Computed values

1. Al3NPAs (space group Imm2): MVS electron band mass 0.28 m₀
2. Sr2ZnO2ClBr (space group I4mm): MS1 electron band mass 0.37 m₀
3. CsLuO2 (space group P63/mmc): DFT-LDA electron band mass 0.43 m₀
4. ordered SnPtS3Te0.5Se0.5 (space group Cm): HSE06+D3(BJ) (remark: doubtful) electron band mass 0.60 m₀
5. lutetium orthotantalate (LuTaO4) (space group I-4m2): DFT (PBEsol) (remark: doubtful) electron band mass 0.48 m₀
6. ordered Cs0.5K0.5SbS0.5TeSe0.5 (space group P1): r2SCAN meta-GGA electron band mass 0.86 m₀
7. ordered LiMgSb0.5P0.5 (space group P4mm): DFT (PBEsol) electron band mass 0.40 m₀
8. CdAgCsSe2 (space group Cmme): r2SCAN+D3(BJ)-ATM electron band mass 0.28 m₀
9. VZnAgS4 (space group I-4): BLYP (remark: doubtful: the gap is so narrow that the bands may be inverted) electron band mass 0.45 m₀
10. SnGeSi8 (space group Cm): DFT-LDA electron band mass 0.25 m₀
11. AlGa2NP2 (space group Imm2): DFT (PBEsol) electron band mass 0.11 m₀
12. Ca4O3F2 (space group C2/m): r2SCAN+D4 electron band mass 0.56 m₀
13. Sn2MgS2Se (space group Immm): r2SCAN meta-GGA (remark: doubtful: the gap is so narrow that the bands may be inverted) electron band mass 0.25 m₀
14. LuZnRbBr6 (space group P312): PBEsol+D3(BJ) electron band mass 0.52 m₀
15. AlCdAsO (space group Pca21): r2SCAN+rVV10 electron band mass 0.14 m₀
16. LuH2I (space group R-3m): HSE06+D3(BJ) electron band mass 1.30 m₀
17. SnScRbBr6 (space group P312): vdW-DF2 (remark: doubtful) electron band mass 7.67 m₀
18. BeGePAs (space group Cc): DFT (PBEsol) electron band mass 0.31 m₀
19. ZnB2GeO6 (space group R-3): DFT (PBEsol) electron band mass 0.61 m₀
20. ordered CdS0.2Se0.6Te0.2 (space group Imm2): AM05 electron band mass 0.07 m₀
21. Sc2B2AlN5 (space group R3m): r2SCAN meta-GGA electron band mass 0.46 m₀
22. ordered In0.6Al0.4P0.6Sb0.4 (space group Imm2): r2SCAN meta-GGA electron band mass 0.10 m₀
23. GaAlTe3 (space group P21/m): rVV10 electron band mass 0.29 m₀
24. ordered Cd0.75Zn0.25Se0.5Te0.5 (space group R3m): r2SCAN meta-GGA electron band mass 0.09 m₀
25. ordered SrGe2Te2.5S0.5 (space group C2/m): DFT (PBEsol) electron band mass 0.13 m₀
26. ordered Sn0.5Si0.5O2 (space group C2221): TASK electron band mass 0.68 m₀
27. ZnPbRb2F6 (space group Fm-3m): r2SCAN meta-GGA electron band mass 0.74 m₀
28. ScInN2 (space group C2/m): rVV10 electron band mass 0.46 m₀
29. TlK2PO4 (space group Imm2): r2SCAN+D3(BJ)-ATM (remark: doubtful) electron band mass 1.12 m₀
30. Ga2CaP2O7 (space group R32): DFT (PBEsol) electron band mass 1.07 m₀
31. Al4GaBP6 (space group Cm): r2SCAN+D3(BJ) electron band mass 0.36 m₀
32. Al2Cd4PNO4 (space group Cm): TASK electron band mass 0.24 m₀